Simulation summary

[WC] Ru11Pt (Pmm2), Fe on the Ru site (site 1 of 7), 9.09% Fe doping: average DOS within approximately ±0.4 eV of the Fermi level = 0.946 states/eV per atom, spin polarisation near the Fermi level = 3.17 %, cell spin magnetic moment = 1.895 Bohr magnetons, maximum local spin moment = 2.183 Bohr magnetons
[PBE] LiIn2 (P-3m1): average DOS within approximately ±0.4 eV of the Fermi level = 0.352 states/eV per atom